a-InGaZnO$_{4}$ (cooling rate 3 K/ps), O atom (bonded to 3 In and 1 Ga; 3.10 Å from the defect) at an O vacancy holding two H (charge 0; as two H on metals; the missing O was bonded to 2 In and 1 Zn; nearest metals In at 2.0 Å, In at 2.1 Å, Zn at 2.2 Å, Ga at 2.9 Å and Zn at 3.3 Å) by LAK on r2SCAN geometries (remark: such values missed their lab check; a learned potential made the glass) → quadrupole coupling C_Q of ¹⁷O 1.87 MHz